DFT results

When an O atom (bonded to 1 In and 2 Ga; 3.84 Å from the defect) at interstitial H (charge -1; as a hydroxyl; nearest metals Zn at 2.4 Å, Zn at 2.5 Å, Ga at 2.5 Å, Ga at 2.5 Å and In at 2.8 Å) in InGaZnO4 with an amorphous structure is calculated with LAK on r2SCAN geometries (remark: such values missed their lab check; a learned potential made the glass; metals trap two of the electrons, and in HSE06 such forms are almost never as stable as charge +1), the quadrupole coupling C_Q of ¹⁷O is 4.20 MHz.